HCO adsorbed on silicon-terminated Mo₃Si(110) after deposition of 17.7 at./nm² of silicon, 1.35 nm² cell by RPBE//rev-vdW-DF2 (remark: the same calculation in rev-vdW-DF2 missed its lab check on clean surfaces; the surface itself rearranges; the search may have missed a lower arrangement of the layer) → formation energy (against CH4(g), H2O(g) and H2(g)) 1.84 eV, change in adsorption energy from the clean surface (positive if weaker) -0.34 eV